Within ωB97X-D3(BJ), the gas-phase reaction Hf(N(CH3)2)4 + Si(NH2)4 → Hf(N(CH3)2)3(NH2) + Si(NH2)3(N(CH3)2) (second reactant: a molecular model of an amino group; surface modeled: silicon nitride) is found to have a Hf-N bond length in the first product (bond formed by the reaction) of 2.07 angstrom, a Mayer bond order between the newly bonded Hf and N atoms in the first product of 1.08, a Hirshfeld charge q(Hf) in the first product of 0.71 e, an interatomic distance R(Si-N) of the newly created bond in the second product of 1.72 angstrom, a Mayer bond order of the second product's new silicon–nitrogen bond of 1.11 and a Hirshfeld charge of the silicon atom in the second product of 0.47 e.